Simulation summary

Q: What does rVV10 give for ordered Mg0.5Hg0.5Te (I-42d)?
A: The average electron effective mass is 0.07 m₀.